formula & symmetry & case & theory & remark & result & measured \\
\hline
a-InGaO (In:Ga = 3:1) & - & O atom (bonded to 2 In and 1 Ga; 2.23 Å from the defect) at interstitial H (charge +1; as a hydroxyl; nearest metals In at 2.5 Å, In at 2.7 Å, In at 2.7 Å, In at 2.9 Å and In at 3.2 Å) & r2SCAN & not checked against measurements; a learned potential made the glass; without the cell's charged background, about 0.2 eV higher per unit of positive charge; with the core hole its sign may differ & ΔEB(O 1s, initial state) with respect to the pristine-film O average -0.03 eV; initial-state O 1s core-level shift (CLS) from the same atom's binding energy in the pristine structure 0.15 eV & - \\
oxygen vacancy near the a-HfO2/a-InGa3Zn2O8 interface & - & distance to interface 2 = 2.0 Å, in a-HfO2, Hf coordination number 3 & HSE06 & one site in one model; one charge is only metastable; not converged with the cell's size; a lower structure may be missing; this method missed its lab check; includes rebonding & charge transition level above the a-InGa3Zn2O8 VBM for +1 → +2, at the fixed geometry of the initial charge state 2.28 eV; reorganization energy in the final charge state, q = +1 → +2 1.64 eV; mass-weighted displacement ΔQ between charge states +2 and +1 8.0 amu^½ Å & - \\
NiSi & Pnma & (201) surface, outer planes as cut: Ni/Si/Si/Ni at depths of 0.0/0.4/0.6/1.0 Å, axes: 5.2 × 3.4 × 5.6 Å & RPBE//rev-vdW-DF2 & not checked against measurements & work function φ 4.63 eV & NiSi (Pnma): work function 4.82 eV \\
ferroelectric orthorhombic HfO2 & - & defect pair of the O self-interstitial and H in an interstitial position (O_{i}–H_{i}), energetically preferred configuration in each charge state & HSE06 & not checked against measurements & (-1/+1) level relative to the valence band maximum 1.99 eV; pressure dependence of the (+1/-1) level above EV, d(ET − EV)/dP 3 meV/GPa; rate of change with pressure of EC − ET for the (+1/-1) level 6 meV/GPa & - \\
magnesium-doped HfO2 in the polar Pca2_1 phase, Mg on 3.12% of cation sites with compensating V_O on 1.56% of O sites & - & (001) film, 0% biaxial strain, Hf31MgO63 SQS cell, single domain, axis 1 = long axis, axis 3 ∥ P (fluorite reference) & PBEsol & not checked against measurements & elastic stiffness constant C11 374 GPa; elastic stiffness constant C22 385 GPa; elastic stiffness constant C33 385 GPa; elastic stiffness constant C23 128 GPa; elastic stiffness constant C13 115 GPa; elastic stiffness constant C12 146 GPa & - \\
AlIr & Pm-3m, No. 221 & randomly placed interstitial H atoms, c = 6.1/100 per lattice site & r2SCAN on PBEsol geometries & a cell changed shape, which a film might not allow; not fully relaxed & g(EF), electronic density of states per atom at the Fermi level 0.26 states/(eV atom) & - \\
dissociative electron attachment to gas-phase IrOBr3 yielding IrBr3⁻ + O & - & - & r2SCAN-D4//ωB97X-D3(BJ) & not checked against measurements; a ground state's spin is unsure & thermochemical reaction threshold ΔE(0 K) 1.24 eV & - \\
amorphous InGaZnO4 of low density (5.53 g/cm³) & - & In atom (bonded to 6 O; 3.54 Å from the defect) at an O vacancy holding one H (charge +1; as H on metal; the missing O was bonded to 3 In and 1 Ga; nearest metals Ga at 1.9 Å, In at 2.2 Å, In at 2.4 Å, In at 2.6 Å and Zn at 3.3 Å) & HSE06 on r2SCAN geometries & such values missed their lab check, which had only other elements; a learned potential made the glass; includes a lasting rearrangement of the glass; the sign means little, as η is near 1 & quadrupole coupling constant C_Q of ¹¹⁵In -211 MHz & - \\
clean W(110) & - & C atom (in C6H6N; bonded to H and 2 C, and to W of the surface; C-C 1.43 to 1.46 Å, C-surface W 2.49 Å) of the adsorbed product of the step aniline → NHPh* + H* (aniline dissociates at a bond to H), surface coverage 0.88 nm⁻² & r2SCAN ΔSCF on r2SCAN+rVV10 geometries & its lab check passed, but had no case like this; the product may have lower forms & Fermi-referenced C 1s XPS binding energy calibrated to a single measured peak 284.50 eV & - \\
Al2Sc & Fd-3m & Sc vacancy & r2SCAN & this method missed its lab check on diffusion in compounds & defect formation energy (effective), E_f^eff, for the on-stoichiometry crystal at 300 °C 2.01 eV & - \\
IrSrP & P2_13, No. 198 & DFT-r2SCAN optimised crystal structure & LAK & - & ρ₀λ figure of merit in the constant-mean-free-path approximation 37.9 ×10⁻¹⁶ Ω m² & - \\
the gas-phase dissociative electron attachment e⁻ + Sc(OH)2 → Sc(OH)⁻ + OH & - & - & ωB97M-V//ωB97X-D3(BJ) & not checked against measurements & thermochemical reaction threshold ΔE(0 K) 4.57 eV & - \\
Sn7La3 & Cmmm, No. 65 & r2SCAN-relaxed structure, a < c < b & LAK & - & specific Sharvin conductance, (001) plane 0.322 ×10¹⁵ S/m²; specific Sharvin conductance, (100) plane 0.360 ×10¹⁵ S/m²; specific Sharvin conductance, (010) plane 0.256 ×10¹⁵ S/m²; specific Sharvin conductance, (110) plane 0.359 ×10¹⁵ S/m²; specific Sharvin conductance, (101) plane 0.328 ×10¹⁵ S/m²; specific Sharvin conductance, (011) plane 0.323 ×10¹⁵ S/m² & - \\
amorphous Si2N2O network & - & reaction Si-O + HF → Si-F + H-O of one molecule with one Si-O bond, min. found across such bonds & rev-vdW-DF2 on r2SCAN+rVV10 geometries & barely checked against measurements; a learned potential made the glass; probably about 0.2 eV too low, to judge by coupled cluster on molecules; the molecule may have easier ways to react; the attacked bond doesn't fully break & reaction barrier measured from the free molecule and the empty glass 0.09 eV & - \\
Cu3Au-type SnNi3 & - & DFT-r2SCAN optimised crystal structure & PBEsol + Boltzmann transport with a constant relaxation time & the same calculation in r2SCAN missed its lab check on Hall coefficients for a constant mean free path; the mean Hall coefficient's sign depends on the scattering that is assumed & ordinary low-field Hall coefficient RH at 295 K (negative for electrons) -7.57 ×10⁻¹⁰ m³/C & - \\
initially bare Rh(111), after adsorbing 12.1 H per nm² & - & reaction 1/2 H2(g) → H(surface), 0.75 nm² cell & rev-vdW-DF2//r2SCAN+rVV10 & r2SCAN+rVV10 missed its lab check; its electronic state is in doubt; r2SCAN+rVV10's magnetism here may be an artefact & average ΔE of reaction over the coverage range from zero to the present coverage -0.49 eV; mean differential reaction energy over the coverage step from 8.0 per nm² to this coverage -0.46 eV & - \\
Ru & P6_3/mmc, No. 194 & jump of one solute Co atom into a neighboring Ru vacancy, migration path of 2.64 Å, initial-to-final site vector (0.33, 0.67, 0.5) in crystal coordinates & r2SCAN + a wind-force scattering model & this method missed its lab check; rough, as its electronic state may switch along the path; the functionals differ widely; its sign is often wrong in transition metals & electromigration wind-force coefficient K, Z*_wind × ρ, with j parallel to the jump vector (negative = force in the direction of electron flow) 145 μΩ·cm; electron-wind coefficient K = Z*_wind ρ for current along c (negative for a push along the electron flow) 148 μΩ·cm; K (Z_wind × ρ, electron wind), j ⊥ c, negative in the direction of electron flow 140 μΩ·cm & - \\
CHC(O)CHO adsorbed on Cu(111) & - & - & rev-vdW-DF2 & - & sum of net atomic Bader charges over the adsorbate -0.83 e; work function change upon adsorption at one adsorbate per 0.9 nm² 0.44 eV; highest harmonic vibrational frequency of the adsorbate 2897 cm-1 & - \\
Si(111) terminated with one H per outermost Si atom & - & etch step (*Si)2SiF2 + H2O(g) → (*Si)SiF2(OH) + *SiH (H2O breaking the Si-Si back bond; once the site has reacted with 1 HF), 1.15 nm^2 surface supercell & HSE06-D3(BJ)//r2SCAN+rVV10 & r2SCAN+rVV10 missed its lab check on barriers & activation energy Ea, referenced to the adsorbed state 1.27 eV; transition-state energy vs. reactants at infinite separation 1.07 eV; reverse reaction barrier 1.70 eV; maximum energy climb along the reaction path, from any state to a later one 1.27 eV & - \\
alpha-Al2O3 & R-3c & As on O's site, charge +5, As relaxed off the site, like an interstitial beside a vacancy, no free-carrier scattering, averaged over directions & HSE06 (partly with r2SCAN force constants) + T-matrix and Boltzmann transport & the same calculation in r2SCAN missed its lab check on dopants that give free carriers; the defect's scattering is probably a little low; rough, as an atom is too loosely held to be harmonic & lattice thermal conductivity at room temperature for a defect concentration of 1 × 10¹⁷ cm⁻³ 37.3 W/m-K; lattice thermal conductivity at room temperature for a defect concentration of 1 × 10¹⁸ cm⁻³ 36.7 W/m-K; kL (300 K, defect conc. 1e19 cm⁻³) 32.9 W/m-K; lattice thermal conductivity (LTC) with 1 × 10^20 defects/cm^3 at room temperature 19.3 W/m-K & - \\
TiN(001)–monoclinic HfO2(010)–TiN(001) sandwich structure & - & Hf atom (bonded to 6 O at 1.96 to 2.25 Å and 1 N at 2.88 Å; 2.8 Å from the defect's centre; 2.8 Å into the monoclinic HfO2(010) from the electrode's outer plane) at an O vacancy (2.0 Å into the monoclinic HfO2(010) from the electrode's outer plane) in a stack & r2SCAN ΔSCF & atoms' shifts narrowly missed their lab check; one small model of the interface; the stack has a lower, rebuilt form; the oxide's binding energies are probably too high & offset of the solid's Fermi-referenced Hf 4f binding energy from the vacuum-referenced Hf 4f ionization energy of gaseous HfF4 -8.57 eV & - \\
BaAg2Sn2 & I4/mmm & r2SCAN structure & HSE06 & - & specific Sharvin conductance, (001) plane 0.524 ×10¹⁵ S/m²; specific Sharvin conductance, (100) plane 0.415 ×10¹⁵ S/m²; specific Sharvin conductance, (110) plane 0.409 ×10¹⁵ S/m²; specific Sharvin conductance, (101) plane 0.434 ×10¹⁵ S/m²; specific Sharvin conductance, (111) plane 0.419 ×10¹⁵ S/m² & - \\
gaseous Al(OEt)2⁻ & - & singlet, anion of: diethoxoaluminium & ωB97X-D3(BJ) & - & minimum center–ligand bond length r(Al–O) 1.785 Å; longest Al(center)–O(ligand) distance 1.808 Å; O–Al–O valence angle 98 degrees & - \\
amorphous WO3 with an OH density of 4.1 nm⁻², as a model of native W oxide & - & tetrakis(dimethylamido)hafnium adsorbed on a full inhibitor layer of bis(dimethylamino)dimethylsilane (bound by SiMe2(NMe2)2 + 2 H* → SiC4H13N* + C2H7N; 2.0 per nm²), simulation cell cross-section 1.46 nm² & optB88-vdW//r2SCAN+rVV10 & not checked against measurements; one patch of a glass that a learned potential made; other bonds change too & adsorption energy of the intact molecule, negative when bound -1.00 eV & - \\